Calculated properties

At the harmonic transition-state theory on RPBE//rev-vdW-DF2 level, the dissociation of adsorbed Ir(CH2CHCH2)3 into adsorbed Ir(CH2CHCH2)2(CH2CCH2) and H on H-precovered Ir(211) (5.5 H atoms per nm²) (surface cell area 1.82 nm²) (remark: any barrier to entering the layer is left out; may be too fast, as any rise to the separated fragments isn't counted) shows a log₁₀ of the reaction probability per gas-surface collision at 300 °C, without blocking by the layer of -7.6.